Calculated properties

Task: estimate the ωB97M-V/SMD//B3LYP-D4 result for the second intermediate in the aqueous cleavage of the Si-N bond of Si(NH2)3-NHSiH3 (a cluster model of silicon nitride) by HF with H3O⁺ (3 further explicit waters, etchant at 1 mol/L, its parts already together, associative path; at this point: adduct).
Answer: Si–N(leaving group) Wiberg bond index 0.69, IAO net charge q(Si) of the central atom 1.76 e and IAO-derived partial atomic charge on the N being displaced -1.19 e

Task: estimate the ωB97M-V/SMD//B3LYP-D4 result for the second transition state in the aqueous cleavage of the Si-N bond of Si(NHSiH3)2(OH)-NHSiH3 (a cluster model of silicon nitride) by OH⁻ (3 further explicit waters, etchant at 1 mol/L, associative path; at this point: H transfer).
Answer: Si–N(leaving group) Wiberg bond index 0.48, IAO net charge q(Si) of the central atom 1.74 e and IAO-derived partial atomic charge on the N being displaced -1.04 e

Task: estimate the ωB97M-V/SMD//B3LYP-D4 result for the fourth intermediate in the aqueous cleavage of the Si-N bond of Si(NHSiH3)2F-NHSiH3 (a cluster model of silicon nitride) by HF with H3PO4 (3 further explicit waters, etchant at 1 mol/L, its parts already together, associative path; at this point: adduct).
Answer: Si–N(leaving group) Wiberg bond index 0.49, IAO net charge q(Si) of the central atom 1.83 e, IAO-derived partial atomic charge on the N being displaced -0.93 e and Si-O Wiberg bond order (new bond) 0.60

Q: What does ωB97M-V/SMD//B3LYP-D4 give for the 2nd Si-N scission intermediate (Si nitride model cluster: Si(NH2)3-NHSiF3, etching species: HF2⁻, solvent: water) (3 further explicit waters, etchant at 1 mol/L, associative path; at this point: adduct)?
A: The Si–N(leaving group) Wiberg bond index is 0.54, the IAO net charge q(Si) of the central atom is 1.75 e, the IAO-derived partial atomic charge on the N being displaced is -1.22 e and the Si-F Wiberg bond order (new bond) is 0.40.

Q: What does ωB97M-V/SMD//B3LYP-D4 give for the fourth transition state in the aqueous cleavage of the Si-N bond of Si(NH2)3-NHSiH3 (a cluster model of silicon nitride) by HF with H3O⁺ (3 further explicit waters, etchant at 1 mol/L, its parts already together, associative path; at this point: H transfer)?
A: The Si–N(leaving group) Wiberg bond index is 0.55, the IAO net charge q(Si) of the central atom is 1.78 e and the IAO-derived partial atomic charge on the N being displaced is -1.01 e.

Task: estimate the ωB97M-V/SMD//B3LYP-D4 result for the second transition state in the aqueous cleavage of the Si-N bond of Si(NH2)3-NH2 (a cluster model of silicon nitride) by HF with H3PO4 (3 further explicit waters, etchant at 1 mol/L, its parts already together, associative path; at this point: H transfer).
Answer: Si–N(leaving group) Wiberg bond index 0.45, IAO net charge q(Si) of the central atom 1.81 e and IAO-derived partial atomic charge on the N being displaced -0.78 e

Q: What does ωB97M-V/SMD//B3LYP-D4 give for the transition state of the first step of aqueous silicon–nitrogen bond cleavage by HF in the silicon nitride model compound Si(NH2)2F–NH2 (3 further explicit waters, etchant at 1 mol/L, associative path; at this point: Si-F forms)?
A: The Si–N(leaving group) Wiberg bond index is 0.88, the IAO net charge q(Si) of the central atom is 1.90 e, the IAO-derived partial atomic charge on the N being displaced is -1.05 e and the Wiberg bond order (WBO) of the forming silicon–fluorine bond is 0.06.

Q: What does ωB97M-V/SMD//B3LYP-D4 give for the 1st TS for Si-N cleavage with OH⁻(aq) as the etching species and the Si(OH)3-N(CH3)2 cluster standing in for SiCN (3 further explicit waters, etchant at 1 mol/L, associative path; at this point: Si-O forms and 2 H transfers)?
A: The Si–N(leaving group) Wiberg bond index is 0.41, the IAO net charge q(Si) of the central atom is 1.80 e, the IAO-derived partial atomic charge on the N being displaced is -0.47 e and the Wiberg bond order (WBO) of the forming silicon–oxygen bond is 0.31.

Task: estimate the ωB97M-V/SMD//B3LYP-D4 result for the first transition structure for hydrolytic Si–N bond scission aided by H2SO4 in Si(NH2)2(OH)-NHSiH3 (a molecular model of silicon nitride) in aqueous medium (3 further explicit waters, etchant at 1 mol/L, its parts already together, associative path; at this point: Si-O forms).
Answer: Si–N(leaving group) Wiberg bond index 0.89, IAO net charge q(Si) of the central atom 1.82 e, IAO-derived partial atomic charge on the N being displaced -1.18 e and Wiberg bond order (WBO) of the forming silicon–oxygen bond 0.15

Task: estimate the ωB97M-V/SMD//B3LYP-D4 result for the fifth intermediate in the aqueous cleavage of the Si-N bond of Si(NH2)2F-NHSiH3 (a cluster model of silicon nitride) by HF (3 further explicit waters, etchant at 1 mol/L, associative path; at this point: adduct).
Answer: Si–N(leaving group) Wiberg bond index 0.42, IAO net charge q(Si) of the central atom 1.84 e, IAO-derived partial atomic charge on the N being displaced -0.92 e and Si-O Wiberg bond order (new bond) 0.56

Q: What does ωB97M-V/SMD//B3LYP-D4 give for the third transition state in the aqueous cleavage of the Si-N bond of Si(NHSiH3)2F-NHSiH3 (a cluster model of silicon nitride) by HF with HCl (3 further explicit waters, etchant at 1 mol/L, its parts already together, associative path; at this point: Si-O forms)?
A: The Si–N(leaving group) Wiberg bond index is 0.54, the IAO net charge q(Si) of the central atom is 1.87 e, the IAO-derived partial atomic charge on the N being displaced is -0.92 e and the Wiberg bond order (WBO) of the forming silicon–oxygen bond is 0.07.

Q: What does ωB97M-V/SMD//B3LYP-D4 give for intermediate 2 of the Si(OH)F2-NHSiH3 + H3PO4 reaction (Si–N cleavage, aqueous, silicon nitride cluster model) (3 further explicit waters, etchant at 1 mol/L, associative path; at this point: adduct)?
A: The Si–N(leaving group) Wiberg bond index is 0.46, the IAO net charge q(Si) of the central atom is 1.96 e and the IAO-derived partial atomic charge on the N being displaced is -0.95 e.

Q: What does ωB97M-V/SMD//B3LYP-D4 give for the intermediate in the aqueous cleavage of the Si-N bond of Si(OH)3-N(SiH3)2 (a cluster model of silicon nitride) by acid hydrolysis with H3O⁺ (3 further explicit waters, etchant at 1 mol/L, associative path; at this point: adduct)?
A: The Si–N(leaving group) Wiberg bond index is 0.43, the IAO net charge q(Si) of the central atom is 1.85 e and the IAO-derived partial atomic charge on the N being displaced is -1.09 e.

Task: estimate the ωB97M-V/SMD//B3LYP-D4 result for the fifth transition state in the aqueous cleavage of the Si-N bond of Si(NH2)3-NHCH3 (a cluster model of SiCN) by HF with H3O⁺ (3 further explicit waters, etchant at 1 mol/L, its parts already together, associative path; at this point: Si-N breaks).
Answer: Si–N(leaving group) Wiberg bond index 0.09, IAO net charge q(Si) of the central atom 1.83 e and IAO-derived partial atomic charge on the N being displaced -0.69 e

Task: estimate the ωB97M-V/SMD//B3LYP-D4 result for the third transition state in the aqueous cleavage of the Si-N bond of Si(NH2)3-NHSiF3 (a cluster model of silicon nitride) by acid hydrolysis with H3O⁺ (3 further explicit waters, etchant at 1 mol/L, associative path; at this point: Si-O forms).
Answer: Si–N(leaving group) Wiberg bond index 0.68, IAO net charge q(Si) of the central atom 1.76 e, IAO-derived partial atomic charge on the N being displaced -1.23 e and Wiberg bond order (WBO) of the forming silicon–oxygen bond 0.08

Q: What does ωB97M-V/SMD//B3LYP-D4 give for the Si(NH2)3-NHSi(CH3)3 cluster model of SiCN at the second transition state of silicon–nitrogen bond scission by HF2⁻ in aqueous medium (3 further explicit waters, etchant at 1 mol/L, associative path; at this point: H transfer)?
A: The Si–N(leaving group) Wiberg bond index is 0.59, the IAO net charge q(Si) of the central atom is 1.75 e and the IAO-derived partial atomic charge on the N being displaced is -1.04 e.